Simulation summary

We ran r2SCAN+rVV10 on monoclinic C6H6N2O2 [P21/c] and found that its elastic constant (C46) is -0.8 GPa.